{"formula": "marcasite-type OsAs2", "xc": "r²SCAN", "rms displacement at 298 K (Os, a) [Å]": 0.049, "rms displacement at 298 K (Os, b) [Å]": 0.047, "rms displacement at 298 K (Os, c) [Å]": 0.048, "rms displacement at 298 K (As, a) [Å]": 0.054, "rms displacement at 298 K (As, b) [Å]": 0.055, "rms displacement at 298 K (As, c) [Å]": 0.060}
{"formula": "AuCu3-type ScIn3", "sg": "Pm-3m", "xc": "r²SCAN", "plasma energy [eV]": 6.3, "root mean square Fermi speed [×10⁶ m/s]": 0.79, "coupling weighted logarithmic mean phonon energy [meV]": 12, "coupling weighted root mean square phonon energy [meV]": 15, "lambda times mean square phonon energy [meV²]": 130, "phonon energy below which half of lambda lies [meV]": 13}
{"formula": "Ca2La2MgTi3O12", "sg": "P1", "xc": "r²SCAN", "largest Pockels coefficient [pm/V]": 53.8, "largest n3r [pm/V]": 616, "largest n3r over the permittivity along the field [pm/V]": 5.75}
{"formula": "Zn3SeS2", "sg": "Cc", "case": "holes", "xc": "HSE06+SOC", "Seebeck coefficient at 600 K (doping 1e+18 per cm³) [μV/K]": 643, "Seebeck coefficient at 600 K (doping 1e+19 per cm³) [μV/K]": 446, "Seebeck coefficient at 600 K (doping 1e+20 per cm³) [μV/K]": 258, "Seebeck coefficient at 600 K (doping 1e+21 per cm³) [μV/K]": 110}